Simulation summary

Crystal & Space group & Case & Theory & Remark & Formation energy [eV] \\
\hline
Sr3Cu2Ge3 & Cmcm & neutral Ge interstitial, 32-atom cell, from the pure elements & r2SCAN & - & 0.13 \\
ordered W$_{0.75}$Mo$_{0.25}$ & I4/mmm & neutral W vacancy (site 1 of 3), in the tungsten-rich limit, using a cell of 32 atoms & r2SCAN+SOC & - & 3.61 \\
ZnBeS$_2$ & I-42d & neutral Zn vacancy, vs. pure elements, 32 atoms/cell & PBEsol & doubtful & 4.06 \\
VLi$_3$F$_6$ & C2/c & neutral F vacancy (site 1 of 9), vs. pure elements, 60 atoms/cell & r2SCAN+rVV10 & - & 5.52 \\
AlNi$_4$Sr$_2$Ge$_3$ & P-4m2 & neutral Al-on-Ni antisite (site 2 of 3), vs. pure elements, 30 atoms/cell & r2SCAN & - & -0.06 \\
ordered Cd$_{0.25}$Zn$_{0.75}$S$_{0.75}$Te$_{0.25}$ & R3m & neutral Cd-on-Zn antisite, vs. pure elements, 32 atoms/cell & r2SCAN+SOC & doubtful: it includes the strain energy of another functional's geometry & 0.19 \\
Zr3Ta3Al2C4 & P3m1 & neutral C vacancy (site 4 of 4), 36-atom cell, from the pure elements & r2SCAN & - & 2.67 \\
MoSc$_2$MgO$_6$ & R3 & neutral Sc self-interstitial, vs. pure elements, 40 atoms/cell & r2SCAN & doubtful & -1.75 \\
Pd$_2$Sr$_3$As$_3$ & P2$_1$/m & neutral As-on-Pd antisite, vs. pure elements, 32 atoms/cell & r2SCAN & - & 1.05 \\
Cu$_4$La$_4$O$_4$SSe$_3$ & P4mm & neutral O vacancy, vs. pure elements, 32 atoms/cell & PBEsol & - & 6.19 \\
ordered Hf$_{0.75}$Ti$_{0.25}$S$_{1.75}$Se$_{0.25}$ & Cm & neutral S vacancy (site 3 of 7), vs. pure elements, 36 atoms/cell & r2SCAN+D3(BJ) & - & 3.51 \\
Co$_4$IrNb & F-43m & neutral Nb vacancy, vs. pure elements, 24 atoms/cell & r2SCAN+rVV10 & doubtful: it includes the strain energy of another functional's geometry & 4.12 \\
SrMg4Ge3 & P4/mmm & neutral Ge vacancy (8-fold site), 32-atom cell, from the pure elements & r2SCAN+SOC & doubtful: it includes the strain energy of another functional's geometry & 2.45 \\
Sn$_4$Rh & C2/m & neutral Rh vacancy, in the rhodium-rich limit, using a cell of 30 atoms & r2SCAN & - & 1.97 \\
ordered In$_{0.6}$Ga$_{0.4}$N & R3m & neutral Ga-on-In antisite (site 2 of 3), vs. pure elements, 30 atoms/cell & r2SCAN+rVV10 & doubtful: it includes the strain energy of another functional's geometry & -1.11 \\
Mo$_3$Ta$_2$S$_{10}$ & - & neutral S vacancy (site 1 of 5) in a sheet, vs. pure elements, 30 atoms/cell & MACE-MPA-0 (machine-learned potential) & - & 2.33 \\
ordered TiTa$_{0.5}$Nb$_{0.5}$C$_2$ & R-3m & neutral Ti-on-Ta antisite, vs. pure elements, 32 atoms/cell & r2SCAN & - & -0.67 \\
AlGa$_5$P$_2$As$_4$ & Pmm2 & neutral As-on-Ga antisite (site 4 of 5), vs. pure elements, 24 atoms/cell & r2SCAN & - & 2.57 \\
PtMgLiSb & F-43m & neutral Pt-on-Sb antisite, vs. pure elements, 32 atoms/cell & HSE06 & doubtful: it includes the strain energy of another functional's geometry & -0.25 \\
Ni2ZnAl2 & P-3m1 & neutral Ni vacancy, 30-atom cell, from the pure elements & PBEsol & - & 1.56 \\
ZnAgSr$_2$ & P4/mmm & neutral Ag self-interstitial, vs. pure elements, 32 atoms/cell & N12 & doubtful: it includes the strain energy of another functional's geometry & 0.87 \\
CoMo$_6$Ti & C2/m & neutral Mo vacancy (next to 3 Co, 10 Mo and 1 Ti), vs. pure elements, 24 atoms/cell & r2SCAN & - & 2.74 \\
BaCuBi & P63/mmc & neutral Ba vacancy, 24-atom cell, from the pure elements & r2SCAN & - & 3.70 \\
Ti5Ru6Al & Immm & neutral Ti vacancy (site 1 of 3), 24-atom cell, from the pure elements & MS-PBEl & doubtful: it includes the strain energy of another functional's geometry & 5.39 \\
AuAg12Sn6 & R-3 & neutral O interstitial, 38-atom cell, from the pure elements & SevenNet-l3i5 (machine-learned potential) & - & -0.15 \\
Cd4Zn3S4Se3 & R3m & neutral Zn interstitial, 42-atom cell, from the pure elements & optB88-vdW & doubtful: it includes the strain energy of another functional's geometry & 2.22 \\
Ir$_4$ZrMg$_3$ & P4/mmm & neutral Zr-on-Mg antisite (site 1 of 3), vs. pure elements, 32 atoms/cell & PET-MAD-S 1.6 (machine-learned potential) & - & -2.00 \\
Ru$_5$Si$_3$ & P6$_3$/mcm & neutral Ru vacancy (14-fold site), in the ruthenium-rich limit, using a cell of 32 atoms & r2SCAN & - & 0.09 \\
Y$_8$Te & P-62m & neutral Xe interstitial, in the yttrium-rich limit, using a cell of 27 atoms & PBEsol & - & 3.97 \\
ordered Zr$_{0.5}$Ti$_{0.5}$CuSi$_2$ & P4mm & neutral Si self-interstitial, vs. pure elements, 32 atoms/cell & r2SCAN & - & 1.01 \\
Cu$_3$Pt$_2$ & Pm & neutral Cu vacancy (site 5 of 6), in the copper-rich limit, using a cell of 30 atoms & r2SCAN & - & 1.32 \\
Pd$_9$TaMg$_2$ & P4/mmm & neutral H interstitial, vs. pure elements, 24 atoms/cell & r2SCAN & - & -0.52 \\